HSE predicts that the lithium molybdenum nitride Li3MoN3 in Cmc21, no. 36 has a computed band gap Eg of 2.86 eV.